Calculated properties

## a-InGaZnO (In:Ga:Zn = 1:3:6), O atom (bonded to 1 Ga and 2 Zn; 2.83 Å from the defect) at an O vacancy holding one H (charge +1; as H on metal; the missing O was bonded to 2 Ga and 2 Zn; nearest metals Ga at 1.8 Å, Ga at 2.3 Å, Zn at 2.3 Å, Zn at 2.5 Å and Zn at 3.2 Å)
DFT (r2SCAN) results
remark: not checked against measurements; a learned potential made the glass; without the cell's charged background, about 0.2 eV higher per unit of positive charge; with the core hole its sign may differ
initial-state O 1s binding-energy shift (relative to its element's mean in the defect-free film): -0.54 eV
initial-state O 1s binding-energy shift (relative to the same atom without the defect): -0.24 eV

## a-InGaZnO (In:Ga:Zn = 3:1:1), O atom (bonded to 2 In and 1 Ga; 2.56 Å from the defect) at an O vacancy holding one H (charge -1; as H on metal; the missing O was bonded to 3 In; nearest metals In at 1.8 Å, In at 1.9 Å, In at 2.1 Å, Ga at 3.5 Å and In at 3.7 Å)
DFT (r2SCAN) results
remark: not checked against measurements; a learned potential made the glass; it may ionize in a larger cell; metals trap two of the electrons, and in HSE06 such forms are almost never as stable as charge +1; without the cell's charged background, about 0.2 eV higher per unit of positive charge; with the core hole its sign may differ
initial-state O 1s binding-energy shift (relative to its element's mean in the defect-free film): 0.06 eV
initial-state O 1s binding-energy shift (relative to the same atom without the defect): 0.00 eV